{"compound": "Si(100)-(2×1), with one H on each dimer atom, then modified (H replaced by F: 3.4 per nm²)", "system": "recoil ejection of F from the surface, kick along the outward normal to the F atom, which has 1 F-Si bond to the surface and is outermost, 1.18 nm² cell at 0 K", "method": "r2SCAN", "remark": "Bader's method divides the host's own bonds unreliably", "average QTAIM charge of the Si atoms directly bonded to it before the impulse [e]": 0.78}